Simulation summary

[r2SCAN meta-GGA] monoclinic Rb2TiSi6O15 [Cc]: Frohlich constant for electrons = 18.4, hole polaron coupling constant (Froehlich alpha) = 12.9, effective LO phonon energy ħω_LO = 59 meV